DFT results

Ca₂Au₂Zn in No. 127
functional: DFT-PBEsol
remark: without LO-TO splitting
highest Γ-point phonon frequency: 240 cm-1

In3Al2P5 in Cm
functional: DFT-PBEsol
polycrystalline longitudinal sound velocity: 5.594 km/s
transverse acoustic velocity v_T in polycrystalline form: 3.060 km/s
Debye temperature (elastic): 356.1 K

Hf₂Nb₃C₂N₃ (100) surface in No. 12, d_slab = 4.6 Å
functional: MVS
vacuum work function: 4.7 eV

Li₄SO₃H₄ in No. 6
functional: revM06
theoretical bandgap: 6.6 eV

HfTaSe2Te2 in P-1, neutral Te vacancy (next to 1 Hf and 2 Ta), 24-atom cell, from the pure elements
functional: DFT-r2SCAN
remark: doubtful: it includes the strain energy of another functional's geometry
formation enthalpy: 2.1 eV

InGa4P4As in Cm, (010) surface, 5.9 Å film
functional: HISS+SOC
electron affinity χ: 4.7 eV

BaLaNO in No. 26, neutral vacant Ba site, 32 atoms/cell
functional: r2SCAN0
theoretical width of the largest electronic gap close to E_F: 2.179 eV
theoretical energy separation between the highest filled and lowest empty states: 2.179 eV
net spin magnetic moment per cell: 2 Bohr magnetons
largest on-site spin moment: 0.787 Bohr magnetons

CuCoCr4S8 in F-43m, neutral S vacancy (next to 1 Co and 3 Cr), 28-atom cell
functional: DFT-HSE06
N(E) within ~0.4 eV of E_F: 0.034 states/eV per atom
spin polarization ratio near the Fermi energy: 97.83 %
net spin magnetic moment per cell: 30 Bohr magnetons
largest on-site spin moment: 3.007 Bohr magnetons